Computed values

Q: What does r2SCAN give for the Sb6S2Te7 (100) surface (space group No. 12) (8.3-Å-thick slab)?
A: The calculated minimum direct band gap is 0.884 eV.

Q: What does HISS give for a 2D sheet of Hf4ZrS4Se6 (space group No. 8) (2 layers thick)?
A: The calculated minimum direct band gap is 1.785 eV.

Task: estimate the HISS result for PbCdSn2Te4 (space group No. 12).
Answer: calculated minimum direct band gap 1.177 eV and orientationally averaged effective hole mass (harmonic average) 0.157 m₀

Task: estimate the HSE12 result for the AgZnGaTe3 (010) surface (space group No. 8) (4.3-Å-thick slab).
Answer: calculated minimum direct band gap 2.834 eV

Q: What does HISS give for the Cd3SnSe4 (100) surface (space group No. 121) (12.5-Å-thick slab)?
A: The calculated minimum direct band gap is 1.306 eV.

Q: What does HSE06+D3 give for Sc2S2BrI (space group Pmm2)?
A: The calculated minimum direct band gap is 2.843 eV and the orientationally averaged effective hole mass (harmonic average) is 0.481 m₀.

Q: What does r2SCAN+D3(BJ) give for SrMgGe (space group No. 62)?
A: The calculated minimum direct band gap is 0.313 eV.

Task: estimate the HSE06 result for the (110) surface of NaPSe3 (space group C2/m) (12.0 Å film).
Answer: calculated minimum direct band gap 2.365 eV